Calculated properties

According to r²SCAN+U, BiCrPaO5 (#15) has an electron density-of-states effective mass of 1.5 m0, a 300 K effective density of conduction-band states NC of 4.4e+19 per cm³, an energy distance to the next-lowest conduction band with the same spin orientation of 0.98 eV, a hole effective mass of 8.0 m0, a DOS effective mass m*_DOS (holes) of 11 m0 and a Nv at room temperature of 9.3e+20 per cm³. According to r²SCAN+rVV10, Rb3NaPa2Te6 (C2/m) has an electron density-of-states effective mass of 14 m0, a 300 K effective density of conduction-band states NC of 1.3e+21 per cm³, an energy distance to the next-lowest conduction band with the same spin orientation of 0.00 eV, a DOS effective mass m*_DOS (holes) of 28 m0, a Nv at room temperature of 3.7e+21 per cm³ and a separation of the two highest valence bands in the VBM spin channel of 1.17 eV. At the DFT (r2SCAN) level, Sc2CHF (#156) shows an electron density-of-states effective mass of 3.9 m0, a 300 K effective density of conduction-band states NC of 1.9e+20 per cm³, an energy difference between the first and second conduction bands of 2.39 eV, a hole effective mass of 1.9 m0, a DOS effective mass m*_DOS (holes) of 2.0 m0 and a Nv at room temperature of 7.1e+19 per cm³. According to r²SCAN+rVV10, C8H6N4 (#2) has an electron density-of-states effective mass of 8.4 m0, a 300 K effective density of conduction-band states NC of 6.2e+20 per cm³, an energy difference between the first and second conduction bands of 0.05 eV, a hole effective mass of 11 m0, a DOS effective mass m*_DOS (holes) of 8.4 m0 and a Nv at room temperature of 6.1e+20 per cm³. At the DFT (r2SCAN) level, AcAlRuO6 (#163) shows an electron density-of-states effective mass of 4.8 m0, a 300 K effective density of conduction-band states NC of 2.7e+20 per cm³, an energy distance to the next-lowest conduction band with the same spin orientation of 0.00 eV, a hole effective mass of 7.6 m0, a DOS effective mass m*_DOS (holes) of 9.2 m0 and a Nv at room temperature of 7e+20 per cm³. At the DFT (r2SCAN) level, Zn2Ge2As3P (#5) shows an electron density-of-states effective mass of 0.080 m0, a 300 K effective density of conduction-band states NC of 5.7e+17 per cm³, an energy difference between the first and second conduction bands of 0.51 eV, a hole effective mass of 0.34 m0, a DOS effective mass m*_DOS (holes) of 0.45 m0 and a Nv at room temperature of 7.5e+18 per cm³. At the DFT (r2SCAN) level, AgCrTiS4 (#3) shows an electron density-of-states effective mass of 6.0 m0, a 300 K effective density of conduction-band states NC of 3.7e+20 per cm³, an energy distance to the next-lowest conduction band with the same spin orientation of 0.00 eV, a hole effective mass of 0.42 m0, a DOS effective mass m*_DOS (holes) of 0.48 m0 and a Nv at room temperature of 8.4e+18 per cm³. According to r²SCAN+rVV10, C2H6NI2 (#2) has an electron density-of-states effective mass of 5.1 m0, a 300 K effective density of conduction-band states NC of 2.9e+20 per cm³, an energy difference between the first and second conduction bands of 2.75 eV, a hole effective mass of 1.5 m0, a DOS effective mass m*_DOS (holes) of 1.9 m0 and a Nv at room temperature of 6.5e+19 per cm³.